Formula & Space group & System & Functional & Remark & Result \\
\hline
Cl-substituted rutile TiO₂(110) (initially bare, 0.9 O/nm² replaced, 2 Cl per O) & - & 1.15 nm² surface cell & r2SCAN+rVV10 & a rebuilt layer, which a real surface needn't reach; sensitive to the slab's thickness & broken back-bond count per simulation cell 1 \\
a-Si₃N₄ surface bearing 4.3 NH₂ groups and 4.3 NH groups per nm² & - & WF6 adsorbed, surface cell area 1.16 nm², p = 10 Pa & transition-state theory on rev-vdW-DF2//r2SCAN+rVV10 & not checked against measurements; one patch of a glass that a learned potential made; the adsorbed molecule has a nearly broken bond; the slab has a lower form & log10 θ_mol,eq (fractional, non-reactive) at 250 °C -6.0 \\
monoclinic HfO₂ & - & interstitial Mo atom (Moᵢ), charge +2, spin 1, about Ci symmetry, nucleus: O with 4 Hf at 2.18 to 2.44 Å and 1 Mo at 2.37 Å, 2.37 Å from the atom with the most spin, mean of 2 alike & PBEsol on HSE06 geometries & the ground state is unsure & isotropic ¹⁷O HFCC 0.32 MHz; b(¹⁷O) in A∥ = a + 2b 0.97 MHz; eQV_zz/h at the ¹⁷O nucleus -3.44 MHz; net unpaired spin inside the atomic Voronoi polyhedron 0.017 electrons \\
SiC (4H polytype, (0001) surface, one OH bound to each top Si) & - & aniline adsorbed, surface cell area 0.98 nm², p = 10 Pa & transition-state theory on HSE06-D3(BJ)//r2SCAN+rVV10 & not checked against measurements; on the hexagonally stacked one of this polytype's two terraces & log10 θ_mol,eq (fractional, non-reactive) at 250 °C -7.5 \\
amorphous SiO₂ surface bearing 4.1 OH groups per nm² & - & reaction O-H* + RuO4 → O-RuO3(OH)* at a full inhibitor layer of butyl(dimethylamino)dimethylsilane (bound by SiMe2(nBu)(NMe2) + H* → SiC6H15* + C2H7N; 2.1 per nm²), surface cell area 1.45 nm², p = 10 Pa & transition-state theory on r2SCAN+rVV10 & not checked against measurements; one patch of a glass that a learned potential made; the product can fall back, so it assumes a further step that takes 1 s; the slab has a lower form; with estimated vibrations & log₁₀ of the net reaction rate per surface site (s⁻¹) at 150 °C, side reactions ignored -22.1; log₁₀ of the net reaction rate per surface site (s⁻¹) at 250 °C, side reactions ignored -20.2; log₁₀ of the net reaction rate per surface site (s⁻¹) at 350 °C, side reactions ignored -18.9 \\
gas-phase dissociative ionization e⁻ + HfCl(OMe)2 → HfCl(OMe)⁺ + OCH3 + 2 e⁻ & - & - & CCSD(T)//ωB97X-D3(BJ) & not checked against measurements & minimum energy thermochemically required for the reaction at 0 K 12.00 eV \\
Li₂IrIn & F4̄3m & at the r2SCAN equilibrium geometry & r2SCAN + SOC + Boltzmann transport with a constant relaxation time & the same calculation in r2SCAN missed its lab check on Hall coefficients for a constant mean free path; the mean Hall coefficient's sign depends on the scattering that is assumed & ordinary Hall coefficient R_0 in the weak-field limit at 295 K (negative for electron-like carriers) 0.389 ×10⁻¹⁰ m³/C \\
*AlHCl₂ → *AlHCl + *Cl over Ni(111) & - & - & harmonic transition-state theory on r2SCAN+rVV10//rev-vdW-DF2 & the same calculation in rev-vdW-DF2 missed its lab check on barriers; DFT didn't follow the whole path & log10(k_1/s⁻¹), forward step, T = 200 °C 12.3; log10(k_1/s⁻¹), forward step, T = 300 °C 12.3; log10(k_1/s⁻¹), forward step, T = 400 °C 12.3; log₁₀(k_−1/s⁻¹), reverse step, per site with θ = 1 for each reacting adsorbate, T = 300 °C 10.9; log10 γ at 300 °C, γ = reaction probability per gas-surface collision 0.0 \\